Computed values

| formula | symmetry | case | functional | remark | result |
|---|---|---|---|---|---|
| AlCr2VO6 | R3 | at 600 K | r2SCAN+U | - | a-axis lattice thermal conductivity 10 W/m·K; lattice thermal conductivity κl in the b direction 10 W/m·K; lattice thermal conductivity along the c axis 12 W/m·K |
| Cd₇ZnTe₈ (cadmium zinc telluride) | F4̄3m | - | r2SCAN+rVV10 and r2SCAN | - | frequency of the most intense Raman mode 107 cm⁻¹; integrated intensity of the strongest Raman line as a percentage of the total 34; scattering efficiency of the strongest Raman-active phonon 100 ×10⁻⁹ per cm per sr; summed Raman efficiency ΣS_i (all peaks) 310 ×10⁻⁹ per cm per sr; mean optical dielectric constant 7.56 |
| Sr-In compound SrIn | Fdd2 | - | HSE06+SOC | - | a-axis Seebeck coefficient αa (undoped, T = 300 K) -48 μV K⁻¹; a-axis Seebeck coefficient αa (undoped, T = 600 K) -63 μV K⁻¹; a-axis Seebeck coefficient αa (undoped, T = 900 K) -66 μV K⁻¹; Seebeck coefficient Sb of the undoped material at 300 K -69 μV K⁻¹; Seebeck coefficient Sb of the undoped material at 600 K -115 μV K⁻¹; Seebeck coefficient Sb of the undoped material at 900 K -127 μV K⁻¹ |
| ScSb₃Te₆ | R3̄m | - | r2SCAN+rVV10 and r2SCAN | - | hole Fröhlich coupling constant 0.573; hole polaron binding energy 9.0 meV; hole polaron effective mass 0.51 m0; average longitudinal optical (LO) phonon energy 16 meV |
| K₆CdF₈ (potassium cadmium fluoride) | Fm3̄m | - | r2SCAN | without LO-TO splitting | top zone-centre optical mode 359 cm⁻¹ |
| GaSiO3 | P-31m | at 300 K | r2SCAN | - | lattice thermal conductivity 43 W/m·K; lattice thermal conductivity κ_pure of isotopically pure material 44 W/m·K; κL at 100 nm grain size 14 W/m·K; lattice heat diffusivity 19 mm²/s; CV/V 2.32 MJ/(m³ K); Cv-weighted anharmonic phonon linewidth as % of frequency 0.72 |
| Co2FeSnO6 | R3 | at 600 K | r2SCAN+U | - | third- to second-order force ratio F3/F2 in percent at classical thermal displacements 20; percent of heat-carrying phonon scattering due to four-phonon processes 6; percentage of κ_lat carried by phonon coherences 7 |
| vlodavetsite (Ca₂Al(SO₄)₂ClF₂·4H₂O) | - | - | r2SCAN | - | αe 3.42; binding energy of the electron polaron 196 meV; polaron-renormalized electron effective mass 1.1 m0; hole Fröhlich coupling constant 18.4; average longitudinal optical (LO) phonon energy 55 meV |
| Y₆TeO₁₂ | R3̄ | mobile holes (h⁺) | HSE06+SOC | - | absolute Seebeck coefficient S(T = 900 K) at doping level N = 1e+18 cm⁻³ 849 μV K⁻¹; absolute Seebeck coefficient S(T = 900 K) at doping level N = 1e+19 cm⁻³ 650 μV K⁻¹; absolute Seebeck coefficient S(T = 900 K) at doping level N = 1e+20 cm⁻³ 452 μV K⁻¹; absolute Seebeck coefficient S(T = 900 K) at doping level N = 1e+21 cm⁻³ 252 μV K⁻¹ |
| SrRu2O8 | R-3 | - | r2SCAN | - | Sr root mean square displacement (1D RMSD) at 0 K 0.047 angstrom; Ru root mean square displacement (1D RMSD) at 0 K 0.043 angstrom; O root mean square displacement (1D RMSD) at 0 K 0.076 angstrom |
| Cs₄Ga₂Se₅ (cesium gallium selenide) | P1̄ | 300 K | r2SCAN+rVV10 | - | lattice thermal conductivity 0.37 W/m·K; lattice thermal conductivity κ_pure of isotopically pure material 0.37 W/m·K; κL at 100 nm grain size 0.33 W/m·K; lattice heat diffusivity 0.33 mm²/s; CV/V 1.13 MJ/(m³ K); Cv-weighted anharmonic phonon linewidth as % of frequency 5.3 |
| MgHg2CdTe4 | I-42m | at 300 K | r2SCAN+rVV10 | - | ω at 50% κph accumulation 19 cm⁻¹; ω at 90% κph accumulation 64 cm⁻¹ |